{"formula": "BiGaAs2", "sg": "R3m, rhombohedral", "case": "lattice fixed to that of BiSbAs2", "xc": "mBEEF", "density of states within about 0.2 eV of the Fermi energy [states/eV per atom]": 0.161, "avg. Fermi velocity v_F [10⁵ m/s]": 4.015}
{"formula": "MgCd2Zn3Te6", "sg": "P3m1, trigonal", "xc": "r2SCAN+D3(BJ)", "calculated direct gap E_g,dir [eV]": 1.421}